DFT results

film of fcc aluminum(100) on rhombohedral lithium cobalt oxide (10-14), coincidence cell 2 / r²SCAN+rVV10 with HSE06 band edges (remark: this method failed a lab check: a barrier's change between two metals on one substrate) / n-type SBH 1.27 eV / p-type SBH 2.98 eV
cubic zinc sulfide (110) deposited on tetragonal Rb2CaH4(001) / r²SCAN+rVV10 / W_sep 0.330 J/m^2 / closest atomic contact across the interface 1.59 Å / interfacial dipole shift 1.51 eV
I4/mmm Pt2Si(101) on F-43m ZnS(110) / r²SCAN+rVV10 with HSE06 band edges (remark: this method failed a lab check: a barrier's change between two metals on one substrate) / n-type SBH 1.80 eV / p-type SBH 1.60 eV
P-3m1 PtS2(0001) on F-43m InP(100) / r²SCAN+rVV10 with HSE06 band edges / valence band offset of PtS2 with respect to InP -0.717 eV / conduction band offset of PtS2 with respect to InP -0.899 eV